Computed values

With r2SCAN+U, we obtain for monoclinic Ni3Fe(PO4)4 (Pm) a Ni-3d N(E_F) per eV per Ni atom of 0.17, a Fe-3d N(E_F) per eV per Fe atom of 0.11, a P-3p N(E_F) per eV per P atom of 0.004 and an O-2p N(E_F) per eV per O atom of 0.14.
With DFT-r2SCAN, we obtain for orthorhombic Ta4MoFe3 (Pmmm) an average partial charge on tantalum by Bader partitioning of 0.75 e, an average partial charge on molybdenum by Bader partitioning of -0.68 e and an average partial charge on iron by Bader partitioning of -0.78 e.
With DFT-r2SCAN, we obtain for monoclinic NaCr5Se8 (C2/m) a magnetisation μ_0M of 0.58 T.
Calculations on monoclinic Gd(OH)2I (P2_1/m) with r2SCAN+rVV10 yield a m*_h,b of 0.37 m0, an effective hole mass along a direction 7° from the a axis of 1.6 m0 and a valence-band hole effective mass at an angle of 7° to the reciprocal axis c* of 6.0 m0.
Calculations on tetragonal ScPaGe2O8 (I-4m2) with DFT-r2SCAN yield an average partial charge on scandium by Bader partitioning of 2.20 e, an average partial charge on protactinium by Bader partitioning of 3.12 e, an average partial charge on germanium by Bader partitioning of 2.47 e and an average partial charge on oxygen by Bader partitioning of -1.28 e.
Calculations on RhPtAu2Bi6 (P21/c) with r2SCAN+rVV10 yield an average volume of rhodium atoms by Bader partitioning of 19.6 Å^3, an average volume of platinum atoms by Bader partitioning of 23.9 Å^3, an average volume of gold atoms by Bader partitioning of 23.8 Å^3 and an average volume of bismuth atoms by Bader partitioning of 26.4 Å^3.
With DFT-r2SCAN, we obtain for tetragonal MgRu5Si4 (P4/mmm) a 4d orbital population per Ru atom (occupied states) of 7.7, a band center ε_4d − E_F of occupied Ru states of -2.70 eV, a 3p orbital population per Si atom (occupied states) of 2.6 and a band center ε_3p − E_F of occupied Si states of -4.85 eV.
With DFT-HSE06, we obtain for Rb2Ti3O7 (P21/m) a calculated band gap of 4.68 eV.
Calculations on Fr3Rb2AtO6 (C2/m) with DFT-r2SCAN yield a 4p orbital population per Rb atom (occupied states) of 6.0, a rubidium 4p band centre (filled states only, valence band top at zero) of -9.70 eV, a 6p orbital population per At atom (occupied states) of 1.6, an astatine 6p band centre (filled states only, valence band top at zero) of -4.59 eV, a 2p orbital population per O atom (occupied states) of 5.1 and an oxygen 2p band centre (filled states only, valence band top at zero) of -1.23 eV.
With r2SCAN shifted to the HSE06 gap, we obtain for monoclinic RbUO2(AsO4) (C2/c) a real part of the refractive index for E ∥ c at 589 nm of 1.67, a n (E ∥ b, λ = 589 nm) of 1.70 and an index of refraction for 589 nm light polarized perpendicular to the bc-plane of 1.74.
With DFT-r2SCAN, we obtain for tetragonal Dy2Pd2Cd (P4/mbm) a V_zz at the Pd nucleus of 9.82 ×10²¹ V/m², a η_Q(Pd) of 0.48, a modulus of the palladium nuclear quadrupole coupling e²Qq/h of 157 MHz, a highest pure quadrupole resonance frequency of palladium of 45.2 MHz, a V_zz at the Cd nucleus of 7.83 ×10²¹ V/m² and a η_Q(Cd) of 0.00.
With DFT-r2SCAN, we obtain for D03-ordered triiron aluminide a net spin moment of 1.86 μ_B/atom. When Fe3Al (Fm-3m) is measured, the saturation moment per atom is 1.3 μB.
With DFT-r2SCAN, we obtain for NiRh4Zn2Sn (P4/mmm) a DOS at E_F with SOC of 0.25 per eV per atom.
Calculations on YFe5Al (Pnma) with DFT-r2SCAN yield a NN Fe–Fe separation of 2.42 Å, a Fe–Al nearest-neighbor distance of 2.67 Å and an Y–Fe nearest-neighbor distance of 2.90 Å.
Calculations on AgGe2SiAs4 (Fmm2) with DFT-r2SCAN yield a B_0 of 59 GPa.
Calculations on La4N2S3 (C2/m) with r2SCAN+rVV10 yield an average volume of lanthanum atoms by Bader partitioning of 22.0 Å^3, an average volume of nitrogen atoms by Bader partitioning of 18.5 Å^3 and an average volume of sulfur atoms by Bader partitioning of 33.1 Å^3.
With DFT-r2SCAN, we obtain for tetragonal Hf6ZnAl (P4/mmm) a volume of 19.9 Å^3/atom.
With r2SCAN+rVV10, we obtain for orthorhombic Sr2Sn2Bi (Cmmm) a NN Sn–Sn separation of 2.84 Å, a Sn–Bi nearest-neighbor distance of 3.12 Å and a Sr–Sn nearest-neighbor distance of 3.44 Å.
With DFT-r2SCAN, we obtain for hexagonal MoMnP (P-62m) a density of states at the Fermi energy of 0.45 per eV per atom.
Calculations on monoclinic Sc3MoN4 (P2/c) with DFT-r2SCAN yield an average volume of scandium atoms by Bader partitioning of 8.4 Å^3, an average volume of molybdenum atoms by Bader partitioning of 12.0 Å^3 and an average volume of nitrogen atoms by Bader partitioning of 12.5 Å^3.
Calculations on C15H14FNO4 (Pc) with r2SCAN+rVV10 yield a hole eff. mass (c direction) of 4.5 m0 and a m*_h,b of 18 m0.
Calculations on Y3Sc3CuTe2 (P-62m) with DFT-r2SCAN yield a density of states at the Fermi energy of 1.07 per eV per atom.
Calculations on orthorhombic LiHgBr3 (Cmc2_1) with r2SCAN+rVV10 yield a hole eff. mass (c direction) of 1.5 m0, a m_h* along a of 1.9 m0 and a m*_h,b of 2.5 m0.
With DFT-HSE06, we obtain for tetragonal BaSbS2F (P4/nmm) a calculated min. direct gap of 0.70 eV, a calculated E_g (with SOC) of 0.60 eV and a calculated lowest direct energy gap with spin–orbit effects of 0.60 eV.
Calculations on monoclinic Rb3NaFe2Cl8 (C2/m) with r2SCAN+U+rVV10 yield a calculated band gap of 2.98 eV.
With r2SCAN+rVV10, we obtain for triclinic C12H14FeN4O6 (P-1) a B_0 of 18 GPa.
With r2SCAN+U+rVV10, we obtain for FeSeCl7 (P1) a Fe–Cl nearest-neighbor distance of 2.16 Å and a Se–Cl nearest-neighbor distance of 2.16 Å.
Calculations on monoclinic KScH2As2O8 (C2/c) with DFT-r2SCAN yield a V_zz at the As nucleus of 6.25 ×10²¹ V/m², a η_Q(As) of 0.16, a modulus of the arsenic nuclear quadrupole coupling e²Qq/h of 47.0 MHz and a highest pure quadrupole resonance frequency of arsenic of 23.6 MHz.
Calculations on triclinic NiCr11S16 (P-1) with DFT-r2SCAN yield an average volume of nickel atoms by Bader partitioning of 10.6 Å^3, an average volume of chromium atoms by Bader partitioning of 9.8 Å^3 and an average volume of sulfur atoms by Bader partitioning of 22.0 Å^3.
With DFT-r2SCAN, we obtain for cubic thorium hexaboride (ThB6) (Pm-3m) a DOS at E_F with SOC of 0.20 per eV per atom.
With DFT-r2SCAN, we obtain for MoNiB (Pnma) a calculated band gap of 0.00 eV.
Calculations on tetragonal Ce(CO3)2 (I-42d) with DFT-r2SCAN yield a spacing of the two lowest CBs of 0.00 eV, a hole mass of 3.1 m0, a density-of-states mass m_d* for holes of 4.6 m0, a valence band effective density of states N_v at 300 K of 2.5e+20 cm⁻³ and an energy offset between the first and second valence bands of 0.00 eV.